DFT results

compound  case  functional  remark  result
silver in place of an tungsten atom in amorphous WSi2  average over sites  DFT (r2SCAN)  not checked against measurements; a learned potential made the glass  substitution energy (against bulk Ag and bulk W) 1.98 eV
rutile TiO2 with 2 Al for Ti and 1 O vacancy in 16 formula units  lowest arrangement found, (110) film strained 50% of the way to the lattice of MoO2, space group Cm, the ideal rutile cell's axes a ≤ b  DFT (PBEsol)  not checked against measurements; the rutile cell can't hold a distortion that may lower it; for one orientation of the dopants  lattice constant a 4.667 Å; lattice constant b 4.667 Å; lattice constant c 2.853 Å; volume per formula unit 31.07 Å³